{"formula": "Mn2CrGeN", "sg": "I4/mcm", "case": "(100) surface, 10.3 Å film", "xc": "DFT-PBEsol", "remark": "doubtful", "surface energy per unit area [J/m²]": 2.08}
{"formula": "Zn5TiZr4", "sg": "P4/mmm", "case": "(110) surface plane, 9.2 Å thick layer", "xc": "DFT-PBEsol", "surface energy per unit area [J/m²]": 1.92}
{"formula": "Hf4MnFe3", "sg": "P4/mmm", "case": "(110) surface, 6.6 Å film", "xc": "PET-OMat-S (machine-learned potential)", "surface energy per unit area [J/m²]": 2.12}
{"formula": "AlCdCuS3", "sg": "Cm", "case": "(010) surface plane, 7.6 Å thick layer", "xc": "BEEF-vdW", "remark": "doubtful: it includes the strain energy of another functional's geometry", "surface energy per unit area [J/m²]": 0.45}
{"formula": "Sc3P2", "sg": "Pnma", "case": "(010) surface plane, 5.6 Å thick layer", "xc": "hybrid DFT (HSE06)", "remark": "doubtful: it includes the strain energy of another functional's geometry", "surface energy per unit area [J/m²]": 1.72}
{"formula": "NiYGe3", "sg": "Cmmm", "case": "(100) surface plane, 4.0 Å thick layer", "xc": "DFT (r2SCAN)", "surface energy per unit area [J/m²]": 1.22}
{"formula": "YMg2As2", "sg": "P-3m1", "case": "(10-11) surface plane, 13.1 Å thick layer", "xc": "HSEsol", "remark": "doubtful: it includes the strain energy of another functional's geometry", "surface energy per unit area [J/m²]": 0.70}
{"formula": "MnP-type PdGe", "sg": "Pnma", "case": "(110) surface, 9.1 Å film", "xc": "HISS", "remark": "doubtful: it includes the strain energy of another functional's geometry", "surface energy per unit area [J/m²]": 1.25}
{"formula": "Cu5Pd4", "sg": "I4/mmm", "case": "(110) surface plane, 22.6 Å thick layer", "xc": "r2SCAN+rVV10", "surface energy per unit area [J/m²]": 2.02}
{"formula": "Ta2NbO6", "sg": "P42/mnm", "case": "(100) surface, 9.9 Å film", "xc": "MACE-MPA-0 (machine-learned potential)", "surface energy per unit area [J/m²]": 1.00}
{"formula": "Co2La2Ge2N", "sg": "C2/m", "case": "(010) surface plane, 7.9 Å thick layer", "xc": "DFT-PBEsol", "surface energy per unit area [J/m²]": 1.56}
{"formula": "Y6C2N", "sg": "C2/m", "case": "(010) surface plane, 5.3 Å thick layer", "xc": "DFT (LDA)", "remark": "doubtful: it includes the strain energy of another functional's geometry", "surface energy per unit area [J/m²]": 1.69}
{"formula": "AlBAs2", "sg": "P-4m2", "case": "(100) surface plane, 12.8 Å thick layer", "xc": "r2SCAN+D3(BJ)-ATM", "surface energy per unit area [J/m²]": 0.98}
{"formula": "HgPb2F6", "sg": "Immm", "case": "(100) surface plane, 8.2 Å thick layer", "xc": "r2SCAN+rVV10", "remark": "doubtful: it includes the strain energy of another functional's geometry", "surface energy per unit area [J/m²]": 0.39}
{"formula": "Ga5P4Sb", "sg": "I-4", "case": "(100) surface, 17.6 Å film", "xc": "DFT (LDA)", "remark": "doubtful: it includes the strain energy of another functional's geometry", "surface energy per unit area [J/m²]": 1.19}
{"formula": "In2TaTi3", "sg": "P4/mmm", "case": "(110) surface plane, 4.6 Å thick layer", "xc": "DFT (r2SCAN)", "surface energy per unit area [J/m²]": 1.73}
{"formula": "SnCuAg2Se4", "sg": "I-4", "case": "(100) surface plane, 5.9 Å thick layer", "xc": "hybrid DFT (HSE06)", "remark": "doubtful: it includes the strain energy of another functional's geometry", "surface energy per unit area [J/m²]": 0.36}
{"formula": "LuRbFr2F6", "sg": "Fm-3m", "case": "(110) surface plane, 13.6 Å thick layer", "xc": "vdW-DF2", "remark": "doubtful: it includes the strain energy of another functional's geometry", "surface energy per unit area [J/m²]": 0.35}
{"formula": "VNa2KSe4", "sg": "I-42m", "case": "(100) surface plane, 11.2 Å thick layer", "xc": "DFT-PBEsol", "surface energy per unit area [J/m²]": 0.20}
{"formula": "Y3Zn2Si4", "sg": "C2/m", "case": "(110) surface, 11.3 Å film", "xc": "DFT-PBEsol", "surface energy per unit area [J/m²]": 1.41}
{"formula": "VCs2F4", "sg": "I4/mmm", "case": "(001) surface plane, 14.6 Å thick layer", "xc": "PET-OMat-S (machine-learned potential)", "remark": "not the ground state", "surface energy per unit area [J/m²]": 0.07}
{"formula": "Fe5Zn", "sg": "Cmmm", "case": "(010) surface, 5.9 Å film", "xc": "MS-PBEl", "remark": "doubtful: it includes the strain energy of another functional's geometry", "surface energy per unit area [J/m²]": 2.70}
{"formula": "RhIrTi4", "sg": "P4/mmm", "case": "(101) surface plane, 11.6 Å thick layer", "xc": "PET-OMAD-S (machine-learned potential)", "surface energy per unit area [J/m²]": 2.36}
{"formula": "PtIrSi", "sg": "F-43m", "case": "(110) surface plane, 8.0 Å thick layer", "xc": "DFT (r2SCAN)", "surface energy per unit area [J/m²]": 2.22}